First-principles data

Crystal & Theory & Remark & Result \\
\hline
Ir$_3$Ge$_7$ (110) on AlSb (110) & r2SCAN+rVV10 & this method failed a lab check: work of separation & work of separation W$_{sep}$ 1.57 J/m^2 \\
NbRu (101) on hexagonal MoTe$_2$ (0001) & r2SCAN+rVV10 & this method failed a lab check: work of separation & work of separation W$_{sep}$ 1.35 J/m^2 \\
W(110) on RuO2(110) (rutile structure) & r2SCAN+rVV10 & this method failed its lab check & work of separation W$_{sep}$ 4.13 J/m^2; W$_{ad}$ (capped at 2γ_metal) 4.13 J/m^2; Young contact angle θ$_Y$ 87 degrees \\
Pa-3 CuS2(110) on I41/amd ScVO4(101) & r2SCAN+rVV10 & this method failed a lab check: work of separation & work of separation W$_{sep}$ 0.44 J/m^2 \\